According to DFT-PBEsol, GaS5SrTa (space group #15) (remark: without LO-TO splitting) has a highest-frequency Γ mode without LO–TO splitting of 467 1/cm. According to SOGGA, CCo3Ga (space group #221) (remark: without LO-TO splitting) has a highest-frequency Γ mode without LO–TO splitting of 685 1/cm. At the DFT (LDA) level, Ga6Zr (space group #225) (remark: without LO-TO splitting) shows a highest-frequency Γ mode without LO–TO splitting of 259 1/cm. According to PET-OMat-S (machine-learned potential), Pb4Ge7C5 (space group Pm) (remark: without LO-TO splitting) has a highest-frequency Γ mode without LO–TO splitting of 1184 1/cm.